Relaxed structures from a DFT study of the reaction O-H* + SiMe2(OMe)2 → O-SiMe2(OMe)* + MeOH (first ligand exchange) on α-cristobalite SiO2(101) with 4.9 single silanols per nm²

They can include metastable forms, forms that only their symmetry keeps from distorting, and reference structures, such as a clean host or a free molecule. Many lattices were held, and may come from another functional. Learned potentials proposed many of the starting structures, and made any amorphous part.

A slab (4 C, 28 H, 66 O and 33 Si atoms), relaxed in r2SCAN+rVV10 with the first 40 atoms held:
131
Lattice="12.8567 0 0 -2.0524 12.6918 0 0 0 27.5" pbc="T T F"
H 7.08 2.814 6
H 3.353 5.987 6
H -0.375 9.16 6
H 8.755 12.333 6
H 1.73 0.184 6.474
H 10.859 3.357 6.474
H 7.132 6.53 6.474
H 3.405 9.703 6.474
O 5.86 1.102 7.332
O 2.133 4.275 7.332
O 11.262 7.448 7.332
O 7.535 10.621 7.332
Si 6.589 2.542 7.355
Si 2.862 5.715 7.355
Si -0.866 8.888 7.355
Si 8.264 12.061 7.355
Si 2.254 0.295 7.843
O 9.267 0.518 7.773
Si 11.383 3.467 7.843
O 5.539 3.691 7.773
Si 7.656 6.64 7.843
O 1.812 6.864 7.773
Si 3.929 9.813 7.843
O 10.941 10.037 7.773
O 0 2.816 7.898
O 9.129 5.989 7.898
O 5.402 9.162 7.898
O 1.675 12.335 7.898
Si 5.232 0.017 8.345
O 2.383 1.84 8.29
Si 1.505 3.19 8.345
O 11.512 5.013 8.29
Si 10.634 6.363 8.345
O 7.785 8.186 8.29
Si 6.907 9.536 8.345
O 4.058 11.358 8.29
O 7.806 2.577 8.414
O 4.078 5.75 8.414
O 0.351 8.923 8.414
O 9.481 12.096 8.414
Si 10.776 11.239 8.849
Si 9.106 1.72 8.853
O 10.409 2.675 8.865
Si 5.377 4.894 8.861
O 6.684 5.843 8.866
Si 1.646 8.069 8.852
O 2.958 9.013 8.869
O -0.772 12.189 8.866
O 5.283 0.618 9.841
O 1.548 3.826 9.826
O 10.663 6.995 9.828
O 6.959 10.15 9.833
O 10.536 10.672 10.34
O 8.918 1.152 10.353
O 5.171 4.36 10.378
O 1.39 7.531 10.355
O 0.113 2.101 11.193
O 9.213 5.3 11.219
O 5.527 8.441 11.223
O 1.79 11.6 11.237
Si 4.635 0.323 11.286
Si 0.885 3.524 11.259
Si 9.998 6.719 11.267
Si 6.305 9.866 11.277
O 3.603 1.527 11.606
O -0.153 4.708 11.612
O 8.978 7.913 11.629
O 5.275 11.07 11.593
Si 9.395 1.346 11.889
Si 5.629 4.525 11.927
Si 1.892 7.673 11.884
Si 11.056 10.842 11.861
O 3.369 7.042 12.008
O -0.331 10.197 11.995
O 10.876 0.747 12.118
O 7.115 3.936 12.136
O 9.489 2.907 12.299
O -1.659 12.4 12.281
O 5.782 0.32 12.427
Si 12.428 1.095 12.352
O 2.04 3.516 12.392
Si 8.665 4.294 12.372
O 5.696 6.071 12.407
O 11.162 6.706 12.391
Si 4.887 7.472 12.357
O 2.003 9.208 12.397
O 7.452 9.877 12.414
Si 1.184 10.608 12.373
O 8.358 0.543 12.827
Si 3.359 2.645 12.75
Si -0.384 5.834 12.753
O 0.886 6.834 12.839
Si 8.785 9.036 12.789
O 10.032 10.066 12.836
Si 5.082 12.177 12.763
O 4.609 3.667 12.852
O 5.013 8.346 13.714
O -0.202 1.825 13.8
O 8.87 5.014 13.825
O 1.277 11.407 13.782
H 3.203 0.921 14.137
H 0.705 1.783 14.138
H 4.951 10.449 14.113
O 3.033 1.876 14.154
H -0.467 4.171 14.237
H 9.778 5.032 14.158
O -0.706 5.105 14.175
H 8.502 7.373 14.232
O 8.642 8.327 14.239
O 4.951 11.417 14.19
H 4.589 8.155 14.576
H 1.708 11.002 14.57
H 1.541 7.981 15.019
H 4.735 0.008 15.819
O 2.497 10.67 16.034
C 1.508 8.054 16.11
H 6.302 8.563 16.134
O 4.251 8.593 16.231
H 0.507 8.399 16.384
H 1.639 7.045 16.508
H 5.622 10.163 16.46
C 2.972 11.927 16.531
H 4.061 11.936 16.607
C 5.521 9.095 16.677
Si 2.796 9.202 16.744
H 2.522 12.145 17.504
H 5.643 8.921 17.749
C 2.843 9.419 18.585
H 3.635 10.102 18.904
H 1.894 9.819 18.952
H 3.015 8.459 19.081

A slab (4 C, 28 H, 66 O and 33 Si atoms), relaxed in r2SCAN+rVV10 with the first 40 atoms held:
131
Lattice="12.8567 0 0 -2.0524 12.6918 0 0 0 27.5" pbc="T T F"
H 7.08 2.814 6
H 3.353 5.987 6
H -0.375 9.16 6
H 8.755 12.333 6
H 1.73 0.184 6.474
H 10.859 3.357 6.474
H 7.132 6.53 6.474
H 3.405 9.703 6.474
O 5.86 1.102 7.332
O 2.133 4.275 7.332
O 11.262 7.448 7.332
O 7.535 10.621 7.332
Si 6.589 2.542 7.355
Si 2.862 5.715 7.355
Si -0.866 8.888 7.355
Si 8.264 12.061 7.355
Si 2.254 0.294 7.843
O 9.266 0.518 7.774
Si 11.383 3.467 7.843
O 5.539 3.691 7.774
Si 7.656 6.64 7.843
O 1.812 6.864 7.774
Si 3.929 9.813 7.843
O 10.942 10.037 7.774
O 0 2.816 7.898
O 9.129 5.989 7.898
O 5.402 9.162 7.898
O 1.675 12.335 7.898
Si 5.232 0.017 8.345
O 2.383 1.84 8.29
Si 1.505 3.19 8.345
O 11.512 5.013 8.29
Si 10.634 6.363 8.345
O 7.785 8.186 8.29
Si 6.907 9.536 8.345
O 4.058 11.358 8.29
O 7.806 2.577 8.414
O 4.078 5.75 8.414
O 0.351 8.923 8.414
O 9.48 12.096 8.414
Si 9.111 1.722 8.847
Si 10.773 11.237 8.848
O 10.409 2.682 8.864
Si 5.379 4.892 8.852
O 6.68 5.849 8.866
Si 1.65 8.065 8.855
O 2.955 9.019 8.868
O -0.773 12.185 8.869
O 1.539 3.845 9.815
O 10.676 7.016 9.819
O 6.925 10.16 9.832
O 5.247 0.619 9.852
O 8.959 1.147 10.346
O 5.2 4.303 10.348
O 10.495 10.662 10.33
O 1.449 7.493 10.354
O 0.154 2.123 11.226
O 9.193 5.359 11.204
Si 4.618 0.378 11.323
Si 0.892 3.564 11.258
Si 9.999 6.763 11.254
O 5.472 8.548 11.316
Si 6.282 9.952 11.294
O 1.77 11.659 11.312
O -0.161 4.741 11.604
O 8.986 7.966 11.6
O 5.306 11.192 11.621
O 3.618 1.601 11.679
Si 11.056 10.825 11.837
Si 9.461 1.392 11.866
Si 5.692 4.528 11.876
Si 1.933 7.673 11.89
O -0.34 10.152 11.904
O 10.923 0.767 12.137
O 7.165 3.913 12.131
O 3.406 7.052 12.104
O 9.585 2.964 12.217
O 5.805 6.098 12.23
O -1.63 12.38 12.243
Si 8.71 4.312 12.347
O 2.04 9.229 12.317
Si 12.485 1.088 12.368
O 2.06 3.614 12.371
O 11.154 6.745 12.389
Si 4.94 7.455 12.392
O 7.461 9.958 12.401
Si 1.148 10.581 12.356
O 5.777 0.378 12.459
Si -0.385 5.874 12.74
O 8.391 0.667 12.822
Si 3.373 2.762 12.786
O 0.89 6.864 12.834
Si 8.766 9.077 12.76
O 10.049 10.059 12.849
Si 5.117 12.299 12.794
O 4.661 3.747 12.851
O -0.11 1.765 13.831
O 8.935 4.994 13.817
O 1.077 11.204 13.844
O 5.07 8.042 13.903
H 0.812 1.749 14.134
H 9.851 4.971 14.135
O 2.988 2.159 14.238
O -0.738 5.155 14.164
H 5.954 8.309 14.188
O 8.437 8.343 14.176
H -0.366 4.276 14.307
H 8.704 7.42 14.26
O 5.117 11.636 14.261
H 1.842 11.124 14.442
H 6.04 2.33 14.737
H 4.296 11.341 14.694
H 3.655 1.664 14.76
H 3.397 9.057 15.494
H 6.973 1.058 15.553
C 6.111 1.723 15.641
O 4.89 0.97 15.756
O 2.97 11.045 15.78
C 2.918 9.684 16.247
H 0.205 12.322 16.193
H 1.877 9.372 16.377
H 6.226 2.38 16.507
Si 2.586 12.368 16.738
C 0.784 12.318 17.122
H 3.457 9.584 17.193
H 2.533 0.488 17.72
H 0.515 11.414 17.677
H 4.767 12.366 17.891
C 3.719 12.401 18.201
H 5.622 0.622 18.785
H 3.539 11.554 18.869

A slab (3 C, 24 H, 65 O and 33 Si atoms), relaxed in r2SCAN+rVV10 with the first 40 atoms held:
125
Lattice="12.8567 0 0 -2.0524 12.6918 0 0 0 27.5" pbc="T T F"
H 7.08 2.814 6
H 3.353 5.987 6
H -0.375 9.16 6
H 8.755 12.333 6
H 1.73 0.184 6.474
H 10.859 3.357 6.474
H 7.132 6.53 6.474
H 3.405 9.703 6.474
O 5.86 1.102 7.332
O 2.133 4.275 7.332
O 11.262 7.448 7.332
O 7.535 10.621 7.332
Si 6.589 2.542 7.355
Si 2.862 5.715 7.355
Si -0.866 8.888 7.355
Si 8.264 12.061 7.355
Si 2.254 0.295 7.843
O 9.267 0.518 7.773
Si 11.383 3.467 7.843
O 5.539 3.691 7.773
Si 7.656 6.64 7.843
O 1.812 6.864 7.773
Si 3.929 9.813 7.843
O 10.941 10.037 7.773
O 0 2.816 7.898
O 9.129 5.989 7.898
O 5.402 9.162 7.898
O 1.675 12.335 7.898
Si 5.232 0.017 8.345
O 2.383 1.84 8.29
Si 1.505 3.19 8.345
O 11.512 5.013 8.29
Si 10.634 6.363 8.345
O 7.785 8.186 8.29
Si 6.907 9.536 8.345
O 4.058 11.358 8.29
O 7.806 2.577 8.414
O 4.078 5.75 8.414
O 0.351 8.923 8.414
O 9.481 12.096 8.414
Si 9.107 1.721 8.849
O 10.408 2.677 8.864
Si 5.377 4.888 8.853
O 6.679 5.847 8.866
Si 1.652 8.069 8.862
O 2.958 9.019 8.865
Si 10.775 11.238 8.85
O -0.773 12.187 8.868
O 5.281 0.643 9.829
O 1.534 3.83 9.825
O 10.665 7.008 9.822
O 6.911 10.163 9.831
O 8.927 1.154 10.35
O 5.178 4.28 10.339
O 10.516 10.673 10.341
O 1.471 7.547 10.386
O 0.077 2.155 11.23
O 9.161 5.362 11.209
O 1.75 11.656 11.206
Si 4.594 0.378 11.26
Si 0.866 3.572 11.265
Si 9.974 6.763 11.253
O 5.458 8.536 11.303
Si 6.253 9.949 11.286
O 3.562 1.588 11.556
O -0.147 4.784 11.599
O 8.967 7.979 11.586
O 5.262 11.181 11.608
Si 9.397 1.393 11.88
Si 5.64 4.496 11.877
Si 1.91 7.742 11.939
Si 11.032 10.861 11.863
O -0.352 10.227 11.997
O 7.123 3.912 12.135
O 10.859 0.767 12.151
O 9.529 2.963 12.241
O 5.733 6.068 12.216
O 3.38 7.136 12.207
O -1.686 12.422 12.264
O 5.724 0.396 12.419
Si 12.412 1.122 12.374
O 2.025 3.572 12.396
Si 8.664 4.321 12.355
O 11.124 6.751 12.391
Si 4.945 7.463 12.412
O 1.996 9.295 12.395
O 7.432 9.971 12.394
Si 1.154 10.678 12.362
Si 3.34 2.683 12.73
Si -0.402 5.901 12.746
Si 8.736 9.088 12.746
O 8.323 0.651 12.827
O 4.603 3.692 12.831
O 10.015 10.074 12.849
Si 5.042 12.291 12.768
O 0.85 6.92 12.852
O -0.203 1.818 13.832
O 8.889 5.023 13.814
O 1.213 11.506 13.756
O 5.216 8.041 13.905
H 3.164 0.93 14.091
O 3.023 1.892 14.121
H 9.797 4.984 14.149
H 6.142 8.195 14.143
H 0.707 1.778 14.163
O -0.746 5.163 14.16
O 8.38 8.341 14.151
O 4.914 11.557 14.187
H -0.418 4.262 14.274
H 8.687 7.431 14.256
H 1.803 11.2 14.494
H 3.435 8.781 15.171
H 1.706 9.029 15.526
H 5.197 1.028 15.575
O 2.841 10.732 15.664
Si 4.295 11.541 15.702
C 2.723 9.306 15.81
H 6.856 1.206 16.143
C 5.962 0.579 16.217
H 5.673 9.63 16.402
C 5.48 10.634 16.79
H 6.437 11.16 16.834
H 2.886 9.027 16.855
H 5.599 0.624 17.248
H 5.101 10.537 17.811

A slab (3 C, 24 H, 65 O and 33 Si atoms), relaxed in r2SCAN+rVV10 with the first 40 atoms held:
125
Lattice="12.8567 0 0 -2.0524 12.6918 0 0 0 27.5" pbc="T T F"
H 7.08 2.814 6
H 3.353 5.987 6
H -0.375 9.16 6
H 8.755 12.333 6
H 1.73 0.184 6.474
H 10.859 3.357 6.474
H 7.132 6.53 6.474
H 3.405 9.703 6.474
O 5.86 1.102 7.332
O 2.133 4.275 7.332
O 11.262 7.448 7.332
O 7.535 10.621 7.332
Si 6.589 2.542 7.355
Si 2.862 5.715 7.355
Si -0.866 8.888 7.355
Si 8.264 12.061 7.355
Si 2.254 0.295 7.843
O 9.267 0.518 7.773
Si 11.383 3.467 7.843
O 5.539 3.691 7.773
Si 7.656 6.64 7.843
O 1.812 6.864 7.773
Si 3.929 9.813 7.843
O 10.941 10.037 7.773
O 0 2.816 7.898
O 9.129 5.989 7.898
O 5.402 9.162 7.898
O 1.675 12.335 7.898
Si 5.232 0.017 8.345
O 2.383 1.84 8.29
Si 1.505 3.19 8.345
O 11.512 5.013 8.29
Si 10.634 6.363 8.345
O 7.785 8.186 8.29
Si 6.907 9.536 8.345
O 4.058 11.358 8.29
O 7.806 2.577 8.414
O 4.078 5.75 8.414
O 0.351 8.923 8.414
O 9.481 12.096 8.414
Si 10.774 11.238 8.847
Si 9.109 1.721 8.852
O 10.409 2.678 8.864
Si 5.379 4.892 8.852
O 6.68 5.849 8.865
Si 1.649 8.065 8.854
O 2.953 9.019 8.868
O -0.772 12.185 8.87
O 5.253 0.646 9.83
O 1.551 3.826 9.827
O 10.684 7.014 9.817
O 6.901 10.161 9.838
O 5.196 4.302 10.346
O 10.507 10.661 10.33
O 8.951 1.149 10.354
O 1.441 7.488 10.35
O 0.167 2.097 11.229
O 9.231 5.321 11.187
Si 4.628 0.389 11.292
Si 0.907 3.538 11.273
Si 10.016 6.736 11.252
O 5.5 8.52 11.33
Si 6.294 9.932 11.317
O 1.821 11.646 11.281
O 3.588 1.576 11.644
O -0.144 4.714 11.622
O 8.99 7.927 11.605
O 5.308 11.147 11.71
Si 11.073 10.81 11.836
Si 9.457 1.369 11.879
Si 5.697 4.509 11.874
Si 1.941 7.653 11.882
O -0.311 10.156 11.896
O 10.926 0.744 12.124
O 7.176 3.901 12.1
O 3.414 7.03 12.069
O 9.583 2.937 12.25
Si 8.717 4.296 12.339
O 5.805 6.073 12.252
O 2.048 9.209 12.313
Si 1.189 10.574 12.317
O -1.626 12.361 12.266
O 5.803 0.45 12.396
Si 12.483 1.069 12.368
O 2.061 3.571 12.408
O 11.174 6.728 12.382
Si 4.941 7.433 12.4
O 7.496 9.935 12.401
Si -0.371 5.857 12.748
O 8.409 0.619 12.842
Si 3.389 2.721 12.777
O 4.667 3.71 12.834
O 0.905 6.847 12.836
Si 8.791 9.042 12.764
O 10.084 10.018 12.843
Si 5.084 12.312 12.816
O -0.125 1.75 13.833
O 8.926 5.015 13.793
O 1.193 11.25 13.777
O 5.021 8.017 13.91
H 0.799 1.755 14.126
H 9.83 4.98 14.139
O 3.059 2.053 14.223
O -0.727 5.153 14.177
H 8.669 7.366 14.232
H 5.879 8.312 14.236
O 8.494 8.315 14.187
H -0.379 4.264 14.321
O 4.854 11.689 14.288
H 3.647 1.356 14.567
H 4.074 12.042 14.751
H 3.289 9.599 15.293
Si 1.476 11.261 15.375
O 2.458 12.619 15.518
H 1.758 8.863 15.777
C 2.391 9.749 15.9
H -0.584 12.481 15.953
H -0.808 10.736 16.092
C -0.106 11.554 16.284
H 5.558 1.271 16.659
C 4.855 0.45 16.808
H 2.689 9.791 16.952
H 3.966 0.829 17.319
H 0.04 11.613 17.366
H 3.28 12.375 17.427

A slab (3 C, 24 H, 65 O and 33 Si atoms), relaxed in r2SCAN+rVV10 with the first 40 atoms held:
125
Lattice="12.8567 0 0 -2.0524 12.6918 0 0 0 27.5" pbc="T T F"
H 7.08 2.814 6
H 3.353 5.987 6
H -0.375 9.16 6
H 8.755 12.333 6
H 1.73 0.184 6.474
H 10.859 3.357 6.474
H 7.132 6.53 6.474
H 3.405 9.703 6.474
O 5.86 1.102 7.332
O 2.133 4.275 7.332
O 11.262 7.448 7.332
O 7.535 10.621 7.332
Si 6.589 2.542 7.355
Si 2.862 5.715 7.355
Si -0.866 8.888 7.355
Si 8.264 12.061 7.355
Si 2.254 0.295 7.843
O 9.267 0.518 7.773
Si 11.383 3.467 7.843
O 5.539 3.691 7.773
Si 7.656 6.64 7.843
O 1.812 6.864 7.773
Si 3.929 9.813 7.843
O 10.941 10.037 7.773
O 0 2.816 7.898
O 9.129 5.989 7.898
O 5.402 9.162 7.898
O 1.675 12.335 7.898
Si 5.232 0.017 8.345
O 2.383 1.84 8.29
Si 1.505 3.19 8.345
O 11.512 5.013 8.29
Si 10.634 6.363 8.345
O 7.785 8.186 8.29
Si 6.907 9.536 8.345
O 4.058 11.358 8.29
O 7.806 2.577 8.414
O 4.078 5.75 8.414
O 0.351 8.923 8.414
O 9.481 12.096 8.414
Si 10.776 11.238 8.849
Si 9.109 1.72 8.854
O 10.409 2.678 8.865
Si 5.377 4.892 8.857
O 6.682 5.846 8.866
Si 1.65 8.065 8.853
O 2.954 9.02 8.867
O -0.773 12.188 8.868
O 5.234 0.636 9.843
O 1.523 3.85 9.81
O 10.67 7.007 9.822
O 6.946 10.173 9.823
O 10.528 10.664 10.339
O 8.945 1.15 10.358
O 5.184 4.334 10.364
O 1.45 7.487 10.35
O 0.141 2.127 11.229
O 9.214 5.324 11.213
O 5.481 8.497 11.219
Si 4.604 0.39 11.312
Si 0.874 3.574 11.253
Si 9.995 6.744 11.255
Si 6.27 9.914 11.258
O 1.75 11.671 11.283
O -0.182 4.748 11.601
O 8.966 7.941 11.591
O 5.253 11.122 11.585
O 3.599 1.599 11.691
Si 9.422 1.36 11.894
Si 5.664 4.533 11.901
Si 1.922 7.679 11.888
Si 11.043 10.835 11.862
O -0.348 10.18 12.009
O 7.142 3.929 12.13
O 3.403 7.083 12.119
O 10.902 0.771 12.155
O 9.519 2.926 12.282
O 2.054 3.643 12.349
O 5.779 6.098 12.297
O 2.025 9.237 12.298
O -1.662 12.39 12.275
O 5.783 0.385 12.422
Si 12.461 1.108 12.381
Si 8.688 4.305 12.366
O 11.148 6.756 12.392
Si 4.943 7.477 12.366
O 7.423 9.922 12.393
Si 1.171 10.606 12.359
Si -0.395 5.878 12.743
Si 8.74 9.054 12.748
O 8.37 0.566 12.829
Si 3.34 2.764 12.795
O 0.883 6.867 12.831
O 10.012 10.051 12.838
Si 5.07 12.229 12.758
O 4.634 3.74 12.864
O -0.127 1.801 13.834
O 8.912 5.023 13.817
O 5.137 8.208 13.818
O 1.302 11.267 13.81
H 0.81 1.866 14.096
O 2.873 2.172 14.222
H 9.818 4.978 14.158
O -0.748 5.165 14.166
H 8.691 7.393 14.245
H 6.04 8.188 14.169
O 8.407 8.312 14.161
H 4.899 10.511 14.157
O 4.915 11.477 14.189
H -0.383 4.285 14.32
H 3.338 1.472 14.743
Si 1.163 11.44 15.428
H -1.148 12.288 15.366
H -1.116 10.531 15.513
O 3.823 0.253 15.771
C -0.633 11.453 15.852
H 1.735 9.14 16.044
H 3.187 10.139 15.977
H 3.829 12.634 15.973
H 5.283 1.583 16.311
C 2.139 10.127 16.287
C 5.071 0.519 16.424
H -0.795 11.542 16.93
H 2.105 10.241 17.374
H 4.996 0.286 17.489

A slab (3 C, 24 H, 65 O and 33 Si atoms), relaxed in r2SCAN+rVV10 with the first 40 atoms held:
125
Lattice="12.8567 0 0 -2.0524 12.6918 0 0 0 27.5" pbc="T T F"
H 7.08 2.814 6
H 3.353 5.987 6
H -0.375 9.16 6
H 8.755 12.333 6
H 1.73 0.184 6.474
H 10.859 3.357 6.474
H 7.132 6.53 6.474
H 3.405 9.703 6.474
O 5.86 1.102 7.332
O 2.133 4.275 7.332
O 11.262 7.448 7.332
O 7.535 10.621 7.332
Si 6.589 2.542 7.355
Si 2.862 5.715 7.355
Si -0.866 8.888 7.355
Si 8.264 12.061 7.355
Si 2.254 0.294 7.843
O 9.266 0.518 7.774
Si 11.383 3.467 7.843
O 5.539 3.691 7.774
Si 7.656 6.64 7.843
O 1.812 6.864 7.774
Si 3.929 9.813 7.843
O 10.942 10.037 7.774
O 0 2.816 7.898
O 9.129 5.989 7.898
O 5.402 9.162 7.898
O 1.675 12.335 7.898
Si 5.232 0.017 8.345
O 2.383 1.84 8.29
Si 1.505 3.19 8.345
O 11.512 5.013 8.29
Si 10.634 6.363 8.345
O 7.785 8.186 8.29
Si 6.907 9.536 8.345
O 4.058 11.358 8.29
O 7.806 2.577 8.414
O 4.078 5.75 8.414
O 0.351 8.923 8.414
O 9.48 12.096 8.414
Si 9.107 1.721 8.849
Si 10.774 11.238 8.85
O 10.409 2.677 8.865
Si 5.377 4.889 8.854
O 6.679 5.847 8.867
Si 1.653 8.069 8.862
O 2.958 9.019 8.866
O -0.773 12.188 8.868
O 5.286 0.646 9.828
O 1.532 3.83 9.826
O 10.662 7.008 9.823
O 6.913 10.162 9.831
O 8.927 1.147 10.347
O 5.18 4.285 10.342
O 10.515 10.67 10.338
O 1.469 7.55 10.386
O 0.075 2.161 11.236
O 9.165 5.362 11.218
O 1.756 11.656 11.196
Si 4.598 0.379 11.257
Si 0.868 3.575 11.269
Si 9.975 6.765 11.257
O 5.47 8.531 11.309
Si 6.259 9.947 11.288
O 3.565 1.588 11.555
O -0.14 4.79 11.608
O 8.97 7.98 11.594
O 5.262 11.175 11.61
Si 9.401 1.387 11.877
Si 5.643 4.496 11.881
Si 1.914 7.747 11.937
Si 11.038 10.861 11.857
O -0.347 10.224 11.984
O 10.862 0.759 12.146
O 7.127 3.911 12.136
O 9.532 2.957 12.234
O 5.734 6.066 12.23
O 3.382 7.136 12.199
O -1.677 12.423 12.252
O 5.727 0.395 12.417
Si 12.415 1.118 12.374
O 2.029 3.572 12.397
Si 8.669 4.315 12.359
O 11.129 6.758 12.393
Si 4.946 7.461 12.416
O 2.003 9.3 12.393
O 7.438 9.977 12.395
Si 1.156 10.681 12.353
Si 3.343 2.681 12.73
O 8.327 0.646 12.826
O 4.608 3.688 12.833
Si -0.397 5.911 12.751
Si 8.742 9.094 12.75
O 10.023 10.078 12.848
Si 5.045 12.289 12.766
O 0.855 6.929 12.855
O 1.204 11.516 13.742
O -0.203 1.798 13.839
O 8.896 5.002 13.824
O 5.198 8.044 13.911
H 3.161 0.925 14.084
O 3.028 1.888 14.12
H 0.707 1.76 14.167
H 9.806 4.967 14.153
O -0.745 5.184 14.169
H 6.12 8.207 14.158
O 8.386 8.359 14.162
O 4.913 11.557 14.187
H -0.382 4.302 14.313
H 8.713 7.46 14.286
H 1.799 11.227 14.485
H 3.318 8.821 15.115
H 5.228 1.072 15.511
H 1.627 9.113 15.604
O 2.817 10.781 15.665
Si 4.283 11.569 15.699
C 2.67 9.359 15.811
C 5.955 0.615 16.19
H 6.86 1.23 16.159
H 5.627 9.647 16.435
H 2.907 9.064 16.836
C 5.456 10.664 16.801
H 6.423 11.174 16.819
H 5.544 0.667 17.202
H 5.088 10.6 17.829

A slab (3 C, 24 H, 65 O and 33 Si atoms), relaxed in r2SCAN+rVV10 with the first 40 atoms held:
125
Lattice="12.8567 0 0 -2.0524 12.6918 0 0 0 27.5" pbc="T T F"
H 7.08 2.814 6
H 3.353 5.987 6
H -0.375 9.16 6
H 8.755 12.333 6
H 1.73 0.184 6.474
H 10.859 3.357 6.474
H 7.132 6.53 6.474
H 3.405 9.703 6.474
O 5.86 1.102 7.332
O 2.133 4.275 7.332
O 11.262 7.448 7.332
O 7.535 10.621 7.332
Si 6.589 2.542 7.355
Si 2.862 5.715 7.355
Si -0.866 8.888 7.355
Si 8.264 12.061 7.355
Si 2.254 0.294 7.843
O 9.266 0.518 7.774
Si 11.383 3.467 7.843
O 5.539 3.691 7.774
Si 7.656 6.64 7.843
O 1.812 6.864 7.774
Si 3.929 9.813 7.843
O 10.942 10.037 7.774
O 0 2.816 7.898
O 9.129 5.989 7.898
O 5.402 9.162 7.898
O 1.675 12.335 7.898
Si 5.232 0.017 8.345
O 2.383 1.84 8.29
Si 1.505 3.19 8.345
O 11.512 5.013 8.29
Si 10.634 6.363 8.345
O 7.785 8.186 8.29
Si 6.907 9.536 8.345
O 4.058 11.358 8.29
O 7.806 2.577 8.414
O 4.078 5.75 8.414
O 0.351 8.923 8.414
O 9.48 12.096 8.414
Si 5.38 4.893 8.849
Si 10.776 11.237 8.849
Si 9.108 1.72 8.851
O 10.409 2.677 8.865
O 6.68 5.851 8.865
Si 1.65 8.064 8.854
O 2.953 9.021 8.868
O -0.773 12.188 8.869
O 5.239 0.649 9.826
O 1.553 3.818 9.833
O 10.681 7.015 9.818
O 6.894 10.176 9.833
O 5.207 4.295 10.338
O 1.45 7.481 10.348
O 10.533 10.657 10.336
O 8.94 1.146 10.352
O 0.151 2.109 11.239
O 9.229 5.33 11.2
Si 4.62 0.422 11.295
Si 0.907 3.541 11.281
Si 10.016 6.745 11.255
O 5.489 8.535 11.315
Si 6.284 9.945 11.311
O 1.798 11.688 11.324
O 3.597 1.623 11.638
O -0.137 4.73 11.618
O 8.99 7.937 11.605
O 5.288 11.149 11.719
Si 11.086 10.816 11.848
Si 9.457 1.368 11.872
Si 5.705 4.525 11.861
Si 1.951 7.656 11.879
O -0.298 10.168 11.948
O 10.92 0.735 12.108
O 7.177 3.901 12.11
O 3.424 7.033 12.08
O 9.585 2.937 12.241
O 5.832 6.092 12.213
Si 8.721 4.296 12.344
O 2.063 9.215 12.294
O -1.624 12.371 12.264
O 5.825 0.497 12.364
Si 12.474 1.07 12.37
O 2.046 3.567 12.431
O 11.176 6.739 12.383
Si 4.956 7.44 12.39
O 7.49 9.953 12.39
Si 1.212 10.586 12.351
Si -0.366 5.869 12.746
O 8.41 0.628 12.85
Si 3.398 2.747 12.793
O 4.66 3.762 12.827
O 0.91 6.859 12.834
Si 8.784 9.06 12.757
O 10.08 10.028 12.842
Si 5.073 12.332 12.803
O -0.162 1.742 13.841
O 8.932 4.989 13.81
O 1.312 11.262 13.826
O 5.076 8.011 13.901
H 9.843 4.965 14.141
H 0.73 1.659 14.205
O 3.138 2.086 14.247
O -0.73 5.165 14.172
H 5.96 8.228 14.222
O 8.453 8.337 14.177
H -0.343 4.298 14.341
H 8.701 7.408 14.261
O 4.814 11.75 14.279
H 6.815 2.353 14.395
H 1.33 10.674 14.584
H 3.859 1.576 14.664
C 6.267 2.331 15.342
H 5.537 3.141 15.338
O 5.555 1.095 15.499
Si 4.314 12.355 15.726
H 3.202 10.183 16.093
H 8.628 0.538 16.207
H 6.966 2.485 16.17
H 2.084 11.546 16.377
C 3.108 11.189 16.513
C 5.835 12.633 16.747
H 6.302 11.671 16.979
H 3.283 11.118 17.59
H 7.664 0.441 17.693
